tetragonal Al2NbPt in P4/mmm, no. 123, -0.75% [001] uniaxial strain by DFT-r2SCAN -> lowest optical phonon at the zone centre (negative if imaginary) 100.5 cm⁻¹